Crystal, System, Functional, Remark, "Arrhenius activation energy E_a with the adsorbed state as initial state, T = 250 °C [eV]", "lg(k/s⁻¹) for the reaction starting from the adsorbed state, 250 °C", "lg(k_rev/s⁻¹), T = 250 °C", log10 of the reactive sticking coefficient at 250 °C
a-SiO2 with a surface OH coverage of 4.1 per nm², "reaction O-H* + HfCp2Me2 → O-Hf(C5H5)2Me* + CH4 (HfCp2Me2 = bis(cyclopentadienyl)dimethylhafnium) at a full inhibitor layer of bis(dimethylamino)dimethylsilane (bound by SiMe2(NMe2)2 + H* → SiC4H12N* + C2H7N; 2.1 per nm²), 1.45 nm² cell, gas at 10 Pa", transition-state theory on HSE06-D3(BJ)//r2SCAN+rVV10, not checked against measurements; one patch of a glass that a learned potential made; the slab has a lower form; with estimated vibrations, 1.65, -4.5, -6.1, -14.5